DFT results

LAK on r2SCAN geometries run on 4H-SiC:Se (P63mc, [Se] = 3.0×10²¹ cm⁻³, 6.25% of C sites), neutral dopants periodically arranged on hexagonal sites (4 Si neighbors, symmetry 3m), undoped lattice constants from r2SCAN, SOC omitted (remark: not checked against measurements; the structure may be peculiar to so small a cell; another form is close in energy, and other methods may prefer it) finished: doping-induced shift of the lowest sublevel of the split valence band edge = -0.474 eV, share of the valence-band-edge spectral weight in the lowest split level = 28 %, dopant-induced energy shift of the second-lowest-lying state split from the valence-band edge = 0.211 eV, spectral weight in the next-to-lowest level arising from valence band edge splitting = 67 %
HSE06 on r2SCAN geometries run on anatase TiO2 (I41/amd) with Cl/(Cl+O) = 3.12% (1.8×10²¹ cm⁻³), q = 0 dopants in a periodic supercell, undoped-host r2SCAN lattice parameters, site symmetry Cs, scalar-relativistic (remark: not checked against measurements) finished: doping-induced shift of the lowest sublevel of the split valence band edge = -0.139 eV, share of the valence-band-edge spectral weight in the lowest split level = 32 %, dopant-induced energy shift of the second-lowest-lying state split from the valence-band edge = -0.041 eV, spectral weight in the next-to-lowest level arising from valence band edge splitting = 40 %
LAK on r2SCAN geometries run on cubic BN (F-43m) with Ge on 1.56% of the N sites (1.3×10²¹ cm⁻³), periodic array of neutral dopants, at the undoped r2SCAN lattice, site symmetry 3m, no spin-orbit coupling (remark: not checked against measurements; another form is close in energy, and other methods may prefer it) finished: shift of the lowest majority-spin VBM-derived level upon doping = -0.188 eV, majority-spin VB edge spectral weight in the lowest split component = 84 %, majority-spin VB edge shift (doped − undoped), second-lowest split level = 1.812 eV, 2nd-lowest Ev sublevel spectral weight (majority spin) = 8 %